r2SCAN+rVV10 gives the short-circuited Mo(110)/Pca2_1-Hf₀.₅Zr₀.₅O₂(001)/Mo(110) heterostructure (8 cation planes thick, ordered alloy, bcc Mo strained to fit the film, abrupt single-domain model, polarization counted from cubic fluorite, with 1/6 O removed for each outermost cation at its top interface, polarized toward the top interface, planes counted from the interface that the polarization points away from) (remark: not checked against measurements) a PDOS of cation plane 1 at the Fermi level of 0.096 per eV per cation, a PDOS of cation plane 2 at the Fermi level of 0.0058 per eV per cation, a PDOS of cation plane 3 at the Fermi level of 0.00030 per eV per cation, a PDOS of cation plane 4 at the Fermi level of 2.7e-05 per eV per cation, a PDOS of cation plane 5 at the Fermi level of 6e-05 per eV per cation and a PDOS of cation plane 6 at the Fermi level of 0.00073 per eV per cation.
r2SCAN+rVV10 predicts that the short-circuited W(110)/Pca2_1-Hf₀.₅Zr₀.₅O₂(001)/W(110) heterostructure (8 cation planes thick, ordered alloy, bcc W strained to fit the film, abrupt single-domain model, polarization counted from cubic fluorite, with 1/2 O removed and 1/2 N added for each outermost cation at its top interface, polarized toward the top interface, planes counted from the interface that the polarization points away from) (remark: not checked against measurements) has a PDOS of cation plane 1 at the Fermi level of 0.11 per eV per cation, a PDOS of cation plane 2 at the Fermi level of 0.0067 per eV per cation, a PDOS of cation plane 3 at the Fermi level of 0.00037 per eV per cation, a PDOS of cation plane 4 at the Fermi level of 3.5e-05 per eV per cation, a PDOS of cation plane 5 at the Fermi level of 6.5e-05 per eV per cation and a PDOS of cation plane 6 at the Fermi level of 0.00084 per eV per cation.